Sn$_{4}$Rh$_{3}$MgLa$_{2}$ in P$\bar{4}$m2 by DFT-r2SCAN => ρλ product along the least favorable axis 37.5 ×10⁻¹⁶ Ω m²
CoFeAs$_{4}$ in P2/m by DFT-r2SCAN => ρλ product along the least favorable axis 189 ×10⁻¹⁶ Ω m², transport spin polarization 11 %